Task: estimate the DFT-PBEsol result for InGa2B2P5 (R3m).
Answer: Voigt–Reuss–Hill shear modulus 53.90 GPa, isotropic Young's modulus in the Voigt–Reuss–Hill (VRH) scheme 135.8 GPa, C11 151.4 GPa, C12 55.31 GPa, C13 52.59 GPa and C33 240.3 GPa